DFT results

interstitial Ge near the interface of HfO2/SiO2 on Si0.75Ge0.25(001) strained to Si, 1.4 Å into the amorphous SiO2 from interface 4, the lower (001) face of Si0.75Ge0.25 against SiO2, bonded to 3 O at charge +2, bonded to 1 H + 1 O + 2 Si at charge 0
functional: r²SCAN
remark: one site in one model; one charge is only metastable; the defect moves or rebonds away from this site; not converged with the cell's size; the same calculation in HSE06 missed its lab check
(+2/0) charge transition level above the VBM of Si0.75Ge0.25: -1.19 eV